First-principles data

Task: estimate the rVV10 result for a nanosheet of Bi2STeI2 [No. 6] (2 monolayers).
Answer: electron effective mass m* 0.22 m₀

Q: What does PBEsol give for Au_In in NaCl-type indium monotelluride (substitution level 1/16)?
A: The density of electronic states g(E) within roughly 0.4 eV on either side of the Fermi level is 0.393 states/eV per atom.

Task: estimate the HSE06 result for Ag_Ir in Ir4Cu [No. 87] (3.12% Ag substitution) (remark: doubtful: the k-mesh, or the interpolation on it, may be too coarse).
Answer: density of electronic states g(E) within roughly 0.4 eV on either side of the Fermi level 0.611 states/eV per atom

Q: What does HSE06 give for Hg4MgSe4Te [Imm2]?
A: The calculated band gap Eg is 0.31 eV.

Q: What does HSE06+D3(BJ) give for a nanosheet of copper(II) sulfate [No. 11] (1L) (remark: not the ground state; doubtful)?
A: The electron effective mass m* is 3.34 m₀.

Q: What does HSE12s give for Rh2CoNi5Ag4 [No. 1] (remark: doubtful: the cells may be in different spin or electronic states, so their differences needn't come from the stated change)?
A: The largest single-site spin moment (m_max) is 2.138 Bohr magnetons.

Task: estimate the PBEsol result for neutral V_Cu in Sc2IrCu [No. 225] (32-atom supercell).
Answer: density of electronic states g(E) within roughly 0.4 eV on either side of the Fermi level 0.612 states/eV per atom

Task: estimate the PBEsol result for Mg substituting for Sc in BaSc2Pt2 [I4/mmm] (1 in 10).
Answer: energy of substitution 0.24 eV